La3ZnIn [Cmcm, orthorhombic]
functional: DFT (r2SCAN)
formation energy per atom: -0.4 eV per atom